Computed values

BaAuAl2Ge (space group I4mm) was studied in SevenNet-0 (machine-learned potential), where its single-crystal elastic constant C44 equals 17.67 GPa, its Poisson's ratio (Voigt–Reuss–Hill average) equals 0.362, its aggregate compressional wave velocity V_P equals 3.369 km s⁻¹, its transverse sound velocity v_t of the polycrystalline aggregate equals 1.568 km s⁻¹ and its Debye temperature from elastic constants equals 185.0 K.

Within MACE-MPA-0 (machine-learned potential), MgGa2Al2 (space group I4/mmm) is found to have a single-crystal elastic constant C44 of 5.82 GPa, a Poisson's ratio (Voigt–Reuss–Hill average) of 0.409, an aggregate compressional wave velocity V_P of 4.503 km s⁻¹, a transverse sound velocity v_t of the polycrystalline aggregate of 1.767 km s⁻¹ and a Debye temperature from elastic constants of 223.7 K.

NaHgSb (space group No. 129) was studied in PET-OMat-S (machine-learned potential), where its single-crystal elastic constant C44 equals 6.24 GPa, its Poisson's ratio (Voigt–Reuss–Hill average) equals 0.371, its aggregate compressional wave velocity V_P equals 2.178 km s⁻¹, its transverse sound velocity v_t of the polycrystalline aggregate equals 0.985 km s⁻¹ and its Debye temperature from elastic constants equals 108.0 K.

Zr2PdCu3Al2 (space group No. 156) was studied in MACE-MPA-0 (machine-learned potential), where its single-crystal elastic constant C44 equals 57.42 GPa, its Poisson's ratio (Voigt–Reuss–Hill average) equals 0.305, its aggregate compressional wave velocity V_P equals 5.499 km s⁻¹, its transverse sound velocity v_t of the polycrystalline aggregate equals 2.910 km s⁻¹ and its Debye temperature from elastic constants equals 383.5 K.

RbRhSe2 (space group R-3m) was studied in PET-OMat-S (machine-learned potential), where its single-crystal elastic constant C44 equals 24.20 GPa, its Poisson's ratio (Voigt–Reuss–Hill average) equals 0.272, its aggregate compressional wave velocity V_P equals 3.817 km s⁻¹, its transverse sound velocity v_t of the polycrystalline aggregate equals 2.136 km s⁻¹ and its Debye temperature from elastic constants equals 243.3 K.

Zr3Au2In (space group No. 123) was studied in PET-OMat-S (machine-learned potential), where its single-crystal elastic constant C44 equals 63.38 GPa, its Poisson's ratio (Voigt–Reuss–Hill average) equals 0.342, its aggregate compressional wave velocity V_P equals 3.958 km s⁻¹, its transverse sound velocity v_t of the polycrystalline aggregate equals 1.938 km s⁻¹ and its Debye temperature from elastic constants equals 236.3 K.

ordered BeCd0.5Hg0.5S2 (space group No. 82) was studied in MACE-MPA-0+D3(BJ) (machine-learned potential), where its single-crystal elastic constant C44 equals 47.44 GPa, its Poisson's ratio (Voigt–Reuss–Hill average) equals 0.322, its aggregate compressional wave velocity V_P equals 4.864 km s⁻¹, its transverse sound velocity v_t of the polycrystalline aggregate equals 2.493 km s⁻¹ and its Debye temperature from elastic constants equals 314.1 K.

Within GAM, Ga5P2AsSb2 (space group I-4m2) is found to have a single-crystal elastic constant C44 of 45.52 GPa, a Poisson's ratio (Voigt–Reuss–Hill average) of 0.210, an empirically estimated Vickers hardness of 5.803 GPa, an aggregate compressional wave velocity V_P of 4.702 km s⁻¹, a transverse sound velocity v_t of the polycrystalline aggregate of 2.848 km s⁻¹ and a Debye temperature from elastic constants of 318.2 K.

Within MACE-MPA-0 (machine-learned potential), Y3PBi2 (space group P-3m1) is found to have a single-crystal elastic constant C44 of 50.89 GPa, a Poisson's ratio (Voigt–Reuss–Hill average) of 0.258, an aggregate compressional wave velocity V_P of 3.908 km s⁻¹, a transverse sound velocity v_t of the polycrystalline aggregate of 2.232 km s⁻¹ and a Debye temperature from elastic constants of 242.3 K.

YCu2Si2 (space group I4/mmm) was studied in PET-OMAD-S (machine-learned potential), where its single-crystal elastic constant C44 equals 80.69 GPa, its Poisson's ratio (Voigt–Reuss–Hill average) equals 0.246, its aggregate compressional wave velocity V_P equals 5.960 km s⁻¹, its transverse sound velocity v_t of the polycrystalline aggregate equals 3.457 km s⁻¹ and its Debye temperature from elastic constants equals 460.5 K.

KAuF6 (space group R-3) was studied in SevenNet-0+D3(BJ) (machine-learned potential), where its single-crystal elastic constant C44 equals 5.90 GPa, its Poisson's ratio (Voigt–Reuss–Hill average) equals 0.305, its aggregate compressional wave velocity V_P equals 2.493 km s⁻¹, its transverse sound velocity v_t of the polycrystalline aggregate equals 1.320 km s⁻¹ and its Debye temperature from elastic constants equals 175.7 K.

Within GGA-PBEsol, LiTaOsPb (space group F-43m) is found to have a single-crystal elastic constant C44 of 83.79 GPa, a Poisson's ratio (Voigt–Reuss–Hill average) of 0.335, an aggregate compressional wave velocity V_P of 4.168 km s⁻¹, a transverse sound velocity v_t of the polycrystalline aggregate of 2.074 km s⁻¹ and a Debye temperature from elastic constants of 274.0 K.

Within SevenNet-l3i5 (machine-learned potential), CdSn4Te5 (space group I4) is found to have a single-crystal elastic constant C44 of 4.85 GPa, a Poisson's ratio (Voigt–Reuss–Hill average) of 0.340, an aggregate compressional wave velocity V_P of 2.872 km s⁻¹, a transverse sound velocity v_t of the polycrystalline aggregate of 1.416 km s⁻¹ and a Debye temperature from elastic constants of 148.7 K.

KNaCaSn (space group No. 216) was studied in GGA-PBEsol, where its single-crystal elastic constant C44 equals 18.67 GPa, its Poisson's ratio (Voigt–Reuss–Hill average) equals 0.207, its aggregate compressional wave velocity V_P equals 3.790 km s⁻¹, its transverse sound velocity v_t of the polycrystalline aggregate equals 2.303 km s⁻¹ and its Debye temperature from elastic constants equals 244.0 K.

Sr4PbTeSe4 (space group No. 87) was studied in MACE-MPA-0 (machine-learned potential), where its single-crystal elastic constant C44 equals 20.17 GPa, its highest Γ-point phonon frequency of the simulation cell equals 140.5 cm⁻¹, its E_mix (ref. Sr4PbSe5 and Sr4PbTe5, both I4/m) equals 2.529 meV/atom, its Poisson's ratio (Voigt–Reuss–Hill average) equals 0.242, its aggregate compressional wave velocity V_P equals 3.848 km s⁻¹ and its transverse sound velocity v_t of the polycrystalline aggregate equals 2.244 km s⁻¹.

B2CSe (space group No. 122) was studied in MACE-MPA-0 (machine-learned potential), where its single-crystal elastic constant C44 equals 169.9 GPa, its Poisson's ratio (Voigt–Reuss–Hill average) equals 0.244, its aggregate compressional wave velocity V_P equals 8.977 km s⁻¹, its transverse sound velocity v_t of the polycrystalline aggregate equals 5.226 km s⁻¹ and its Debye temperature from elastic constants equals 794.9 K.